{"formula": "caesium hydride (CsH)", "sg": "P63/mmc, No. 194", "case": "neutral cesium-site vacancy, 36-atom host supercell, Cs-rich regime", "xc": "SevenNet-l3i5 (machine-learned potential)", "ΔE_f [eV]": 1.09}
{"formula": "V2MoGe6", "sg": "C222, No. 21", "case": "(001) slab, film 6.6 angstroms in thickness", "xc": "LDA+SOC", "magnetic moment per atom [μ_B/atom]": 0.30}
{"formula": "CrIr", "sg": "P-6m2, No. 187", "case": "(11-20) slab, film 9.3 angstroms in thickness", "xc": "TM", "work function φ [eV]": 4.69}
{"formula": "spinel GeCu2O4", "sg": "I41/amd, No. 141", "case": "selenium substitutional on copper, 1 out of 8", "xc": "HSE", "remark": "not the ground state; doubtful: two programs disagree under PBEsol", "net magnetic moment of the simulation cell (spin only) [μB]": 7}
{"formula": "Cu2FeSiSe4", "sg": "Fmm2, No. 42", "xc": "GGA-PBEsol", "max. atomic spin moment m_s [μB]": 3.030}
{"formula": "Y3Pd2Zn", "sg": "P4/mmm, No. 123", "xc": "HSE", "mean density of states in a window of roughly ±0.4 eV centred on E_F [states/eV per atom]": 0.554}
{"formula": "LaYBC2", "sg": "I4mm, No. 107", "case": "(100) slab, film 5.6 angstroms in thickness", "xc": "GGA-PBEsol", "remark": "doubtful: the cell's symmetry or starting geometry may have kept it from a lower structure", "work function φ [eV]": 3.64}
{"formula": "GaBi2", "sg": "I4/mmm", "case": "(110) surface, 13.2 Å film", "xc": "MACE-MPA-0 (machine-learned potential)", "surface formation energy [J/m2]": 0.23}
{"formula": "Zr6RuTe2", "sg": "P31m", "xc": "r²SCAN", "a [Å]": 7.877, "unit cell dimension c [Å]": 3.632}
{"formula": "Mg3HfCo8", "sg": "P3m1, No. 156", "xc": "PBEsol+DMFT", "largest long-lived d-shell local moment in the paramagnetic state [μB]": 0.456, "largest unscreened (instantaneous) d-shell local moment [μB]": 1.478}
{"formula": "ScAuIn", "sg": "P-6m2, No. 187", "xc": "MACE-MPA-0 (machine-learned potential)", "incompressibility [GPa]": 89}
{"formula": "Ta4Nb2C3", "sg": "P3m1, No. 156", "case": "neutral boron in an interstitial position, 36-atom host supercell", "xc": "HISS", "mean density of states in a window of roughly ±0.4 eV centred on E_F [states/eV per atom]": 0.208}